When InAlWO6 in P-31c is calculated with PBEsol, the ΔEf is -2.27 eV atom⁻¹.
When hexagonal InGaO3 (+1.6% biaxial strain in the (11-20) plane, other dimensions held) is calculated with CAM-B3LYP, the calculated band gap is 6.05 eV. Experimentally, unstrained InGaO3 (β-Ga2O3 type, C2/m) has a band gap of 3.3 eV (approximate).
When K4AuHCl2 in P2/m, No. 10 is calculated with PBEsol+D3, the CBM effective mass is 0.52 mₑ.
We ran HSE06 on KCaBr3 in Cmcm, No. 63 (-2.25% biaxial strain in the (001) plane) and found that its cell volume per atom is 32.2 Å^3/atom.